DFT results

1. the first intermediate in the aqueous cleavage of the Si-O bond of Si-OH at a corner of the cage Si4O6, whose other corners bear H (a cluster model of SiO2) by water (helped by H3PO4), 3 further explicit waters, etchant at 1 mol/L, associative path; at this point: adduct: ωB97M-V/SMD//B3LYP-D4 Si–O(leaving group) Wiberg bond index 0.77, IAO charge on the central Si atom 1.87 e, leaving O atom charge (IAO) -0.89 e
2. bare amorphous InGaZnO4, one impact of a neutral 35 eV Ar atom, impinging along the normal, 0.1 Å off the middle of the widest gap between top atoms, lateral distances 1.13 Å to O sitting 1.8 Å below the top and 1.83 Å to Zn sitting 2.4 Å below the top, 0 K slab, when the force on the projectile peaks: r²SCAN (remark: not checked against measurements; one trajectory, not a mean; a learned potential made the glass) system potential energy measured from that of the unperturbed target and the free projectile 19.12 eV
3. (10-10) facet of wurtzite-structure ZnO, bare before replacement of O by 2 F at 0.7 nm⁻², recoil ejection of ZnF from the surface, outward-normal kick to the whole ZnF group incl. shared ligands, 2 Zn-O, 1 Zn-F and 1 F-Zn bonds to the surface, Zn 1.36 Å below the highest atom, 1.34 nm² cell, 0 K: HSE06 on r²SCAN geometries (remark: not checked against measurements) energy required to fully detach neutral ZnF without re-optimisation of either fragment 6.48 eV
4. cubic Y2O3 in #206, F_O–Si_Y center, charge -2, C1 symmetry, local vibrational mode: the highest of 2 found about its light atoms, mainly a stretch of O-Si: r²SCAN (remark: its lab check passed, but had no case like this; the structure may be metastable in r2SCAN) harmonic vibrational frequency 667 cm^-1, harmonic vibrational frequency with silicon-30 substituted for the defect's silicon-28 atom 663 cm^-1